First-principles data

formula; system; method; remark; transition-state Bader charge of the reacting Ti atom [e]; transition-state Bader charge of the reacting N atom [e]; transition-state Bader charge of the reacting C atom [e]; transition-state Bader charge of the reacting H atom [e]
bare TiN(100); reaction pyrrole → C4H4N* + H* (by C-H scission, with the H going to the surface's N), 1.16 nm² cell; r2SCAN+rVV10; its electronic state is in doubt; 1.89; -1.74; 0.00; 0.35